Computed values

crystal & case & functional & remark & result \\
\hline
a free-standing (101) film of 6 cation layers cut from tetragonal (P42/nmc) HfO2 & indexed on a 3.6 × 3.6 × 5.2 Å cell, bare, doped with 1 Ba for Hf and 1 O vacancy per 45 Å² cell, dopants in the middle layers & r²SCAN+rVV10 & not checked against measurements; includes the doped film's leaving its phase & solution energy per barium atom from rock-salt BaO, releasing monoclinic HfO₂ 0.111 eV per Ba; absolute change in vacuum-level offset upon doping 0.48 eV \\
a free-standing (-111) film of 6 cation layers cut from monoclinic (P21/c) Hf0.5Zr0.5O2 & Hf and Zr in alternate planes, bare, doped with 1 Ba for Hf and 1 O vacancy per 44 Å² cell, dopants in the outermost cation layer & r²SCAN on r²SCAN+rVV10 geometries & not checked against measurements & solution energy per barium atom from rock-salt BaO, releasing monoclinic HfO₂ -1.099 eV per Ba; dopant-induced shift in the vacuum-level step ΔE_vac (dopant side minus far side) -1.83 eV \\